DFT results

HSE06 + SOC predicts that antimony(III) selenide (Sb2Se3) (space group P21/m) has a undoped Seebeck coefficient (second, 600 K) of 215 μV/K and a undoped Seebeck coefficient (second, 900 K) of 170 μV/K.
HSE06 + SOC predicts that ScSnSe3 (space group Cmc21) has a undoped Seebeck coefficient (600 K) of 4 μV/K.
r2SCAN + SOC gives CaP7 (space group P21/c) (remark: The undoped crystal's own electrons and holes change the coefficient by 10 μV/K or more up to 10¹⁸ per cm³ at 900 K, and the second set's often at heavier doping and lower temperature too. Those values hang on the gap, and on giving electrons and holes the same relaxation time. r2SCAN usually makes a gap too narrow. HSE06 gives these bands a gap of 1.62 eV) a undoped Seebeck coefficient (best conducting, 600 K) of -148 μV/K.
HSE06 + SOC predicts that BiSrS2F (space group P4/nmm) has a undoped Seebeck coefficient (a, 300 K) of -282 μV/K.